Computed values

low-density amorphous InGaZnO<sub>4</sub> (5.24 g/cm³), Ga atom (bonded to 5 O; to 4 O without the defect; 2.52 Å from the defect) at an O vacancy (charge +2; the missing O was bonded to 2 Ga and 1 Zn; nearest metals Zn at 2.3 Å, Ga at 2.5 Å, Ga at 2.7 Å, In at 3.3 Å and Ga at 3.8 Å); r²SCAN (remark: such values missed their lab check; a learned potential made the glass; includes a lasting rearrangement of the glass); quadrupole interaction constant C_Q of the ⁷¹Ga nucleus 19.4 MHz; quadrupolar asymmetry parameter η<sub>Q</sub> 0.12